monoclinic CsSc(HPO<sub>4</sub>)<sub>2</sub> (P2<sub>1</sub>/c, monoclinic) | r²SCAN shifted to the HSE06 gap | refractive index at 36° from [001] at a wavelength of 589 nm 1.63 | refractive index at 589 nm for light polarized along b 1.63 | refractive index at 589 nm in a direction 40° from the a axis 1.64
monoclinic C<sub>16</sub>H<sub>14</sub>BrNO<sub>2</sub> (P2<sub>1</sub>, monoclinic) | r²SCAN+rVV10 shifted to the HSE06 gap | refractive index at 12° from [001] at a wavelength of 589 nm 1.71 | refractive index at 589 nm for light polarized along b 1.81 | refractive index at 589 nm in a direction 19° from the a axis 1.82
triclinic SrCaAl<sub>2</sub>Si<sub>2</sub>N<sub>6</sub> (P1, triclinic) | r²SCAN shifted to the HSE06 gap | RI at 589 nm (vibration direction 56° from b) 2.07 | refractive index at 589 nm in a direction 3° from the a axis 2.09 | refractive index at 26° from [001] at a wavelength of 589 nm 2.13
trigonal HgNp<sub>2</sub>I<sub>6</sub> (P-31m, trigonal) | r²SCAN+rVV10 shifted to the HSE06 gap | n<sub>⊥c</sub> (λ = 589 nm) 2.19 | refractive index at 589 nm for light polarized along c 2.12
Na3BaAs2 (Immm) | r²SCAN+rVV10 shifted to the HSE06 gap | index of refraction along a at a wavelength of 589 nm 3.25 | refractive index at 589 nm for light polarized along b 3.68 | refractive index at 589 nm for light polarized along c 3.01
RbK3Cu2P2 (Pm) | r²SCAN+rVV10 shifted to the HSE06 gap | refractive index at 589 nm in a direction 34° from the a axis 2.42 | refractive index at 51° from [001] at a wavelength of 589 nm 2.83 | refractive index at 589 nm for light polarized along b 3.21
triclinic CsPuSnF<sub>6</sub> (P1, triclinic) | r²SCAN shifted to the HSE06 gap | refractive index at 589 nm in a direction 15° from the a axis 1.56 | refractive index at 46° from [001] at a wavelength of 589 nm 1.57 | RI at 589 nm (vibration direction 20° from b) 1.59
triclinic Tm<sub>4</sub>Zr<sub>3</sub>O<sub>12</sub> (P-1, triclinic) | r²SCAN shifted to the HSE06 gap | refractive index at 43° from [001] at a wavelength of 589 nm 1.99 | RI at 589 nm (vibration direction 37° from b) 2.02 | refractive index at 51° from [001] at a wavelength of 589 nm 2.04
monoclinic NaLiPbSe<sub>2</sub> (C2/m, monoclinic) | r²SCAN+rVV10 shifted to the HSE06 gap | refractive index at 589 nm for light polarized along b 2.75 | refractive index at 589 nm in a direction 46° from the a axis 2.95 | refractive index at 38° from [001] at a wavelength of 589 nm 3.00
monoclinic Na<sub>3</sub>LaBi<sub>2</sub>S<sub>6</sub> (C2/m, monoclinic) | r²SCAN shifted to the HSE06 gap with spin–orbit coupling | refractive index n for 589 nm light polarised normal to (001) 2.86 | index of refraction along a at a wavelength of 589 nm 3.20 | refractive index at 589 nm for light polarized along b 3.21
Tl2PbCu(NO2)6 (Fmmm) | r²SCAN shifted to the HSE06 gap | index of refraction along a at a wavelength of 589 nm 2.09 | refractive index at 589 nm for light polarized along b 2.11 | refractive index at 589 nm for light polarized along c 1.92
monoclinic NaTiCl<sub>2</sub>F<sub>2</sub> (C2/c, monoclinic) | r²SCAN+U shifted to the HSE06 gap | refractive index at 589 nm in a direction 12° from the a axis 1.63 | refractive index at 589 nm for light polarized along b 1.68 | refractive index at 10° from [001] at a wavelength of 589 nm 1.70
orthorhombic KCuPO<sub>4</sub> (Cmce, orthorhombic) | r²SCAN shifted to the HSE06 gap | index of refraction along a at a wavelength of 589 nm 1.75 | refractive index at 589 nm for light polarized along b 1.63 | refractive index at 589 nm for light polarized along c 1.70
monoclinic Bi<sub>4</sub>MnSe<sub>7</sub> (C2/m, monoclinic) | r²SCAN+rVV10 shifted to the HSE06 gap | refractive index approximately perpendicular to (001) at a wavelength of 589 nm 4.61 | refractive index at 589 nm in a direction 5° from the a axis 5.58 | refractive index at 589 nm for light polarized along b 6.05
monoclinic BaSI (C2/m, monoclinic) | r²SCAN+rVV10 shifted to the HSE06 gap | refractive index at 589 nm in a direction 31° from the a axis 2.01 | refractive index at 33° from [001] at a wavelength of 589 nm 2.10 | refractive index at 589 nm for light polarized along b 2.22
triclinic In<sub>2</sub>GaTiBr<sub>6</sub> (P-1, triclinic) | r²SCAN+U+rVV10 shifted to the HSE06 gap | refractive index at 589 nm in a direction 25° from the a axis 2.36 | RI at 589 nm (vibration direction 53° from b) 2.43 | RI at 589 nm (vibration direction 52° from b) 2.49
tetragonal RbIn<sub>4</sub>Br<sub>5</sub> (I4/m, tetragonal) | r²SCAN+rVV10 shifted to the HSE06 gap | n<sub>⊥c</sub> (λ = 589 nm) 2.49 | refractive index at 589 nm for light polarized along c 2.61
tetragonal Gd<sub>2</sub>ReO<sub>5</sub> (P4/n, tetragonal) | r²SCAN shifted to the HSE06 gap | n<sub>⊥c</sub> (λ = 589 nm) 2.41 | refractive index at 589 nm for light polarized along c 2.68
rhombohedral Rb<sub>3</sub>Sm<sub>3</sub>ZrSe<sub>8</sub> (R-3m, rhombohedral) | r²SCAN+rVV10 shifted to the HSE06 gap | n<sub>⊥c</sub> (λ = 589 nm) 2.69 | refractive index at 589 nm for light polarized along c 2.38
K2Ho2US6 (C2/m) | r²SCAN+rVV10 shifted to the HSE06 gap | refractive index n for 589 nm light polarised normal to (001) 2.01 | refractive index at 589 nm in a direction 3° from the a axis 2.19 | RI at 589 nm (vibration direction 3° from b) 2.19
NaBaNiH3 (P63/mmc) | r²SCAN shifted to the HSE06 gap | n<sub>⊥c</sub> (λ = 589 nm) 2.59 | refractive index at 589 nm for light polarized along c 3.59
triclinic CsPuSn<sub>2</sub>Br<sub>8</sub> (P-1, triclinic) | r²SCAN+rVV10 shifted to the HSE06 gap | RI at 589 nm (vibration direction 39° from b) 1.90 | refractive index at 4° from [001] at a wavelength of 589 nm 1.97 | refractive index at 589 nm in a direction 37° from the a axis 2.02
triclinic Lu<sub>3</sub>AuO<sub>6</sub> (P-1, triclinic) | r²SCAN shifted to the HSE06 gap | refractive index at 589 nm in a direction 36° from the a axis 2.01 | refractive index at 24° from [001] at a wavelength of 589 nm 2.26 | n(589 nm, E nearly ⊥ ac) 2.35
monoclinic LiPb<sub>2</sub>NpTe<sub>4</sub> (P2/m, monoclinic) | r²SCAN+rVV10 shifted to the HSE06 gap | refractive index at 589 nm for light polarized along b 3.69 | refractive index at 589 nm in a direction 54° from the a axis 4.04 | refractive index at 35° from [001] at a wavelength of 589 nm 4.22
Cs2PbI2Br2 (I4/mmm) | r²SCAN+rVV10 shifted to the HSE06 gap | n<sub>⊥c</sub> (λ = 589 nm) 2.11 | refractive index at 589 nm for light polarized along c 2.10
Sr4SbPBr2 (P2/m) | r²SCAN+rVV10 shifted to the HSE06 gap | index of refraction at 589 nm approximately perpendicular to the bc-plane 2.67 | refractive index at 589 nm for light polarized along b 2.73 | refractive index at 5° from [001] at a wavelength of 589 nm 2.96
monoclinic Y<sub>2</sub>Cl<sub>3</sub> (C2/m, monoclinic) | r²SCAN+rVV10 shifted to the HSE06 gap | refractive index at 589 nm in a direction 10° from the a axis 1.76 | refractive index at 589 nm for light polarized along b 2.25 | refractive index approximately perpendicular to (001) at a wavelength of 589 nm 2.63
RbAgNpSe3 (Cmcm) | r²SCAN+rVV10 shifted to the HSE06 gap | index of refraction along a at a wavelength of 589 nm 3.03 | refractive index at 589 nm for light polarized along b 2.57 | refractive index at 589 nm for light polarized along c 3.91
monoclinic BiFe<sub>2</sub>GaO<sub>6</sub> (C2/c, monoclinic) | r²SCAN+U shifted to the HSE06 gap | index of refraction at 589 nm approximately perpendicular to the bc-plane 2.15 | refractive index at 589 nm for light polarized along b 2.20 | refractive index at 6° from [001] at a wavelength of 589 nm 2.28
monoclinic C<sub>4</sub>H<sub>14</sub>CuK<sub>2</sub>N<sub>6</sub>O<sub>8</sub> (P2<sub>1</sub>/c, monoclinic) | r²SCAN+rVV10 shifted to the HSE06 gap | refractive index at 589 nm in a direction 28° from the a axis 1.47 | refractive index at 16° from [001] at a wavelength of 589 nm 1.66 | refractive index at 589 nm for light polarized along b 1.68
orthorhombic Na<sub>4</sub>AgBr<sub>5</sub> (Immm, orthorhombic) | r²SCAN+rVV10 shifted to the HSE06 gap | index of refraction along a at a wavelength of 589 nm 1.81 | refractive index at 589 nm for light polarized along b 1.83 | refractive index at 589 nm for light polarized along c 1.81
monoclinic Mn(SCN)<sub>2</sub> (C2/m, monoclinic) | r²SCAN+rVV10 shifted to the HSE06 gap | refractive index approximately perpendicular to (001) at a wavelength of 589 nm 1.78 | refractive index at 589 nm for light polarized along b 1.80 | refractive index at 589 nm in a direction 9° from the a axis 2.58